DFT results

We ran DD-RSH-CAM on the Nᵢ defect in MgZnO₂ (space group #26) (an ordered alloy) (remark: a lower state may be missing; the host's gap may be too wide; this method missed its lab check) and found that its trap level E_t − E_v (3+/+) is 2.02 eV, its trap depth E_c − E_t (3+/+) is 3.72 eV, its trap level E_t − E_v (+/0) is 3.81 eV, its trap depth E_c − E_t (+/0) is 1.93 eV, its trap level E_t − E_v (0/-) is 5.14 eV and its trap depth E_c − E_t (0/-) is 0.59 eV.

When the Rh(Zn) defect in MgZnSe₂ (space group #115) (an ordered alloy) is calculated with r2SCAN+rVV10 with HSE06 band edges (remark: less sure for a partly filled d or f shell; the host's gap may be too narrow), the trap level E_t − E_v (+/0) is 0.71 eV, the trap depth E_c − E_t (+/0) is 2.23 eV, the trap level E_t − E_v (0/-) is 2.25 eV and the trap depth E_c − E_t (0/-) is 0.70 eV.

When interstitial Nb inside the layer in free-standing monolayer 2H-MoS2 is calculated with r2SCAN+rVV10 (remark: the same atoms are lower as another defect; such values missed their lab check), the trap level E_t − E_v (2+/+) is -0.65 eV, the trap depth E_c − E_t (2+/+) is 2.42 eV, the ε(+2/+1) − E_vac is -6.81 eV, the trap level E_t − E_v (+/0) is 0.20 eV, the trap depth E_c − E_t (+/0) is 1.56 eV and the ε(+1/0) − E_vac is -5.96 eV.

We ran DD-PBE0 on r2SCAN geometries on interstitially incorporated Pt in amorphous Si₂N₂O (mean over cells' lowest sites) (remark: not checked against measurements; a learned potential made the glass; the guest binds to a flaw of the glass in some cells) and found that its trap level E_t − E_v (2+/+) is 1.35 eV, its trap level E_t − E_v (+/0) is 1.44 eV and its trap level E_t − E_v (0/-) is 4.10 eV.

We ran r2SCAN with HSE06 band edges on the W(Al) defect in InAl₃As₄ (space group #215) (an ordered alloy) (remark: spin-orbit coupling matters here, and is left out; less sure for a partly filled d or f shell; a charge may not be stable) and found that its trap level E_t − E_v (2+/+) is 0.12 eV and its trap depth E_c − E_t (2+/+) is 2.03 eV.

We ran r2SCAN with HSE06 band edges + a hydrogenic model with r2SCAN's band mass on the Asᵢ defect in Zn₂SnO₄ (space group #91) (remark: a lower state may be missing; the host's gap may be too narrow) and found that its trap level E_t − E_v (+/0) is 3.24 eV and its trap depth E_c − E_t (+/0) is 0.03 eV.

When the Mnᵢ defect in HfSiO₄ (space group #141) is calculated with HSE06 hybrid DFT (remark: a lower state may be missing; less sure for a partly filled d or f shell; the host's gap may be too narrow; this method missed its lab check), the trap level E_t − E_v (4+/3+) is 0.64 eV, the trap depth E_c − E_t (4+/3+) is 6.61 eV, the trap level E_t − E_v (3+/2+) is 1.85 eV, the trap depth E_c − E_t (3+/2+) is 5.39 eV, the trap level E_t − E_v (2+/+) is 4.37 eV and the trap depth E_c − E_t (2+/+) is 2.88 eV.

We ran r2SCAN with HSE06 band edges on the Crᵢ defect in Dy₂O₃ (space group #206) (remark: a lower state may be missing; less sure for a partly filled d or f shell; the host's gap may be too narrow) and found that its trap level E_t − E_v (2+/+) is 4.00 eV, its trap depth E_c − E_t (2+/+) is 1.45 eV, its trap level E_t − E_v (+/0) is 4.70 eV and its trap depth E_c − E_t (+/0) is 0.75 eV.

When the Se(O) defect in rhombohedral YOF is calculated with HSE06 hybrid DFT (remark: a charge may not be stable; the carriers may be the host's own; the host's gap may be too narrow), the trap level E_t − E_v (0/-) is 5.96 eV, the trap depth E_c − E_t (0/-) is 0.68 eV, the trap level E_t − E_v (-/2-) is 6.13 eV, the trap depth E_c − E_t (-/2-) is 0.51 eV, the trap level E_t − E_v (2-/3-) is 6.43 eV and the trap depth E_c − E_t (2-/3-) is 0.21 eV.

We ran DD-r2SCAN on the Be(C)–O(C) complex in C (space group #227) (net spin 1 μB at charge +1 and 0 μB at charge 0) and found that its trap level E_t − E_v (+/0) is 0.52 eV and its trap depth E_c − E_t (+/0) is 5.06 eV.

We ran DD-RSH-CAM on the Siᵢ defect in polar orthorhombic ZrO₂ (remark: a lower state may be missing; the guest may have taken a host atom's site; this method missed its lab check) and found that its trap level E_t − E_v (2-/4-) is 5.66 eV and its trap depth E_c − E_t (2-/4-) is 0.82 eV.

When Y-site vanadium in YAl₃N₄ (space group #8) (an ordered alloy) is calculated with DD-RSH-CAM (remark: less sure for a partly filled d or f shell; this method missed its lab check), the trap level E_t − E_v (2+/+) is 1.32 eV, the trap depth E_c − E_t (2+/+) is 2.94 eV, the trap level E_t − E_v (+/0) is 2.41 eV and the trap depth E_c − E_t (+/0) is 1.84 eV.